DFT results

partially Br-substituted Ge(111):H (one H per top Ge atom, 7.2 H nm⁻² exchanged for Br) (A = 1.25 nm² per surface cell) was studied in HSE06//r2SCAN+rVV10 (remark: r2SCAN+rVV10 missed its lab check on level shifts), where its shift of the vacuum level from the unmodified surface (against the potential deep in the slab) equals 1.33 eV. Within RPBE//r2SCAN+rVV10, hydroxylated monoclinic ZrO2(001) with 7.5 μ-OH per nm², after adsorbing 1.9 HF/nm² (A = 1.07 nm² per surface cell) is found to have a shift of the vacuum level from the unmodified surface (against the potential deep in the slab) of -0.09 eV.